First-principles data

Ge$_2$HfSi$_3$N$_8$ (Pm) | PBEsol | D$_{calc}$ 5.112 g cm⁻³ | average nearest-neighbor distance 1.786 Å | length of lattice vector a 7.839 Å | length of lattice vector b 3.056 Å | lattice parameter c 7.840 Å | conventional unit-cell parameter β 115.9 deg
tungsten disulphide, S$_\text{W}^{0}$ center in a sheet, 36-site supercell, μ_W at the W-rich limit | PBE (remark: doubtful: it includes the strain energy of another functional's geometry) | energy of formation 7.8 eV
HfWN$_2$ (P$\bar{6}$m2), Vac$_\text{N}^{0}$ center (next to 2 Hf and 3 W), supercell of 32 atoms | PBE | mean outward displacement of first-shell atoms from the defect site 0.041 Å | largest displacement magnitude among host-lattice atoms 0.103 Å
GeSi2N4 (Pm), C substituting for N (site 6 of 8), 1 in 16 | PBE | total spin magnetic moment of the cell 1 Bohr magnetons | maximum local spin moment 0.702 Bohr magnetons
SnGe (R-3m), neutral O interstitial, 28-atom cell, Sn-rich | SCAN (remark: doubtful: it includes the strain energy of another functional's geometry) | energy of formation -1.7 eV
Si9C (R3m), (11-20) surface, 5.5 Å film | PBEsol | surface energy per unit area 1.1 J/m²
Ni3Si (P4/mmm), neutral Si vacancy, under +2% of biaxial strain in the (001) plane, 32-atom cell | PBEsol | total spin magnetic moment of the cell 0.484 Bohr magnetons | maximum local spin moment 0.024 Bohr magnetons
SnSi3 (R3m), (11-20) surface, 10.2 Å film, hydrogen-capped | LDA (remark: doubtful: it includes the strain energy of another functional's geometry) | γ (relative to bulk and molecular H$_2$) 0.068 J/m²